Simulation summary

Formula, Symmetry, Theory, Bulk modulus [GPa]
hexagonal MoCrC2, "P-6m2, no. 187", GGA-PBEsol, 365